First-principles data

In5P3Sb2 (C2), neutral antimony vacancy, 30 atoms/cell by TM -> calculated widest gap near the Fermi level 0.462 eV, calculated gap between filled and empty levels 0.000 eV